First-principles data

* wurtzite AlN (P63mc), Ca on Al's site next to Ga on Al's site, charge +1, spin 1, about C1 symmetry, nucleus: Al with 4 N at 1.86 to 1.91 Å, 5.27 Å from the atom with the most spin: HSE (remark: the isotropic part lacks core polarization) a_iso(²⁷Al) -12.7 MHz, axial part b of the aluminum-27 hyperfine interaction (A∥ = A_iso + 2b) 0.49 MHz